DFT results

| Formula | Space group | System | Theory | Remark | Result |
|---|---|---|---|---|---|
| CuMgBa$_{4}$Ge$_{4}$O$_{14}$ | P$\bar{4}$, tetragonal | - | r²SCAN | doubtful | directional harmonic mean hole mass ⟨1/m$_{h}$*⟩⁻¹ 3.558 m_0 |
| HgAlSCl | P3m1 | - | r²SCAN+D3(BJ)-ATM | doubtful: it relaxed to a cell whose proportions differ from the given one's by over 8% | V/N 26.1 Å^3/atom |
| Ga$_{2}$Mg$_{3}$O$_{6}$ | R3m, rhombohedral | neutral Mg-site vacancy (V$_{Mg}$) (site 1 of 3), 33-atom supercell, referenced to the pure elements | PBEsol | - | energy of formation 8.95 eV |
| Co$_{3}$U | C2/m, monoclinic | substitutional Ni impurity at the Co site (Ni$_{Co}$) (site 1 of 3), 1 out of 27 | r²SCAN+rVV10 | - | ΔE$_{sub}$ -0.24 eV |
| (10$\bar{1}$0)-oriented Ag$_{7}$Pd$_{2}$ surface | P$\bar{3}$1m, trigonal | d$_{slab}$ = 8.5 Å | r²SCAN | doubtful | electronic DOS in a window of about ±0.2 eV centered on the Fermi energy 0.381 states/eV per atom |
| SrRuIrSi2 | I-4m2 | - | MACE-MPA-0 (machine-learned potential) | - | incompressibility 89 GPa |
| V$_{5}$TaC$_{4}$ | - | film with its surfaces parallel to the (100) planes, ≈12-Å-thick layer, indices in the ordered crystal's lattice basis | HSE06 | - | electronic DOS in a window of about ±0.2 eV centered on the Fermi energy 0.465 states/eV per atom |
| Cs$_{3}$TeO$_{4}$F | P$\bar{4}$3m, cubic | - | G0W0+BSE | - | lowest direct exciton binding energy 2.857 eV; photon energy of the first optically allowed exciton resonance 4.762 eV; index of refraction at 589 nm (excitons included) 1.575 |